DFT results

Calculations on Mn3Ti3O8 in P2221 with r²SCAN+U yield a total magnetic moment per atom of 0.21 μ_B/atom.